{"formula": "h-BN", "sg": "No. 194", "case": "V_B, at the measured lattice, charge -3, atom: B with 4 N at 1.50 to 1.66 Å, 2.9 Å from the defect", "xc": "PBEsol ΔSCF on r2SCAN geometries", "remark": "such values missed their lab check, which had only other elements", "core-level B 1s binding-energy shift (relative to the perfect crystal) [eV]": -2.46}